| Compound | Symmetry | System | Theory | Result |
|---|---|---|---|---|
| Sr₂Ta₂O₇ | C2/m | S dopant on an O site (SO) (3-fold site), 1 in 21 | HSE06 hybrid DFT | lattice constant a 6.814 Å; lattice constant b 10.47 Å; lattice constant c 5.712 Å; mean distance from the doped site to its nearest neighbour 2.307 Å; change in volume per atom 1.685 % |
| CuIn | P6₃/mmc | - | r2SCAN meta-GGA | lattice constant a 7.796 Å; lattice constant c 4.224 Å |
| Ga₅AlAsSb₅ | P3m1 | - | r2SCAN meta-GGA | lattice constant a 4.278 Å; lattice constant c 21.16 Å |
| La₅NS₄ | R3̄m | - | r2SCAN meta-GGA | lattice constant a 4.031 Å; lattice constant c 51.12 Å; density 5.794 g/cm³; mean distance to the nearest neighbour 2.854 Å; shortest distance between two atoms 2.703 Å |
| AgCuCdSiTe₄ | I4̄ | - | r2SCAN meta-GGA | lattice constant a 6.264 Å; lattice constant c 12.10 Å |
| Pt₇In | Fm3̄m | Pb dopant on an In site (PbIn), 1 in 4 | r2SCAN meta-GGA | lattice constant a 7.973 Å; mean distance from the doped site to its 12 nearest neighbours 2.856 Å; change in volume per atom 0.804 % |
| K₃NaZn₂Sn₂ | Pm | - | r2SCAN meta-GGA | lattice constant a 6.494 Å; lattice constant b 6.085 Å; lattice constant c 6.965 Å |
| Rh₅Co₈Ni₃ | P3m1 | Fe dopant on a Co site (FeCo) (site 4 of 8), 12.5% Fe | r2SCAN meta-GGA | lattice constant a 2.586 Å; lattice constant c 32.94 Å; mean distance from the doped site to its 12 nearest neighbours 2.576 Å; change in volume per atom 0.591 % |
| CdGe2O5 | P-1 | - | HSE06 hybrid DFT | lattice constant a 5.367 Å; lattice constant b 5.531 Å; lattice constant c 6.959 Å; density 6.194 g/cm³; mean distance to the nearest neighbour 1.829 Å; shortest distance between two atoms 1.745 Å |
| Ta7Mo | P4/mmm | W substituting for Mo, 1 in 4 | r2SCAN meta-GGA | lattice constant a 4.639 Å; lattice constant c 6.579 Å; mean distance from the doped site to its 8 nearest neighbours 2.830 Å; change in volume per atom 0.038 % |
| TiNbWAl | F4̄3m | - | r2SCAN meta-GGA | lattice constant a 6.404 Å; density 8.894 g/cm³; mean distance to the nearest neighbour 2.773 Å; shortest distance between two atoms 2.773 Å |
| B₆As₅Sb | Pm | Ga dopant on a B site (GaB) (site 6 of 6), 1 in 24 | r2SCAN meta-GGA | lattice constant a 6.009 Å; lattice constant b 3.465 Å; lattice constant c 8.492 Å; mean distance from the doped site to its 4 nearest neighbours 2.321 Å; change in volume per atom 2.320 % |